Computed values

trigonal RaAg2SnS4 [#152] / DFT-r2SCAN / net spin moment: 0.00 μB/atom
triclinic Ca12Ga8Al3Si12AsN36 [#1] / DFT-r2SCAN / shear elastic modulus: 83 GPa / elastic modulus (E): 214 GPa
monoclinic LaBiO4 [#15] / DFT-r2SCAN / net spin moment: 0.00 μB/atom
triclinic Ca16La7AlSb8O48 [#1] / r2SCANh / net spin moment: 0.00 μB/atom
(01-14) trigonal Y5Cu4Sb3 surface [#164] / DFT-r2SCAN / surface energy per unit area: 0.84 J/m2
tetragonal Cd16PbGe15As32 [#81] / HSEsol / density: 5.72 g cm⁻³ / E_hull (compound itself excluded from the hull): 9 meV atom⁻¹
CeTbSe3 [R3c] / DFT-r2SCAN / E_hull (compound itself excluded from the hull): 37 meV atom⁻¹
Mg3N2 [R-3] / DFT-r2SCAN / density: 2.47 g cm⁻³ / E_hull (compound itself excluded from the hull): 201 meV atom⁻¹ / cohesive energy per atom: 3.66 eV atom⁻¹; vs experiment: Mg3N2 (Ia-3): cohesive energy 442.96 kcal/mol (enthalpy of atomisation at 298.15 K); Mg3N2 (body-centred cubic, Ia-3): density 2.71 g/cm³